r²SCAN run on SrAuIn intermetallic (#189) finished: resistivity times mean free path along worst axis = 21.5 ×10⁻¹⁶ Ω m²
r²SCAN run on UCo4B4 (uranium cobalt boride) (#137) finished: site moments (U) = 1.48 μB
r²SCAN run on Ag4GaSn intermetallic (#74) finished: volume = 19 Å³ per atom
r²SCAN run on Hf5Sn3S (P63/mcm) finished: calculated band gap = 0.0 eV